crystal & case & functional & remark & shortest distance from the molecule's Mo to an inhibitor's H [Å] & z-position of the precursor Mo relative to the top heavy atom of the undisturbed layer [Å] & net QTAIM (Bader) charge of the adsorbed species [e] \\
\hline
clean Mo(110) & MoCl5 adsorbed on a full inhibitor layer of ethanol (bound by EtOH → C2H5O* + ½ H2; 5.9 per nm²), lateral cell area: 1.54 nm² & r2SCAN+rVV10 & the adsorbed precursor is ionized, so this holds only at about one per cell & 2.81 & 2.4 & -0.90 \\
clean W(110) & MoO2Cl2 adsorbed on a full inhibitor layer of trimethoxy(propyl)silane (bound by Si(nPr)(OMe)3 → SiC5H13O2* + CH2O* + ½ H2; 2.0 per nm²), lateral cell area: 1.48 nm² & r2SCAN+rVV10 & the adsorbed precursor is ionized, so this holds only at about one per cell; the reference layer relaxed to a lower form & 3.06 & -0.9 & -0.70 \\
bare TiN(100) surface & bis(ethylbenzene)molybdenum adsorbed on a full inhibitor layer of acetic acid (bound by AcOH → C2H3O2* + ½ H2; 5.6 per nm²), lateral cell area: 1.78 nm² & r2SCAN+rVV10 & - & 3.18 & 3.0 & 0.07 \\
clean Ru(0001) & MoCl5 adsorbed on a full inhibitor layer of 3-hexyne (bound by hexyne → C6H9* + ½ H2; 3.2 per nm²), lateral cell area: 1.57 nm² & r2SCAN+rVV10 & the adsorbed precursor is ionized, so this holds only at about one per cell & 2.97 & 2.4 & -0.75 \\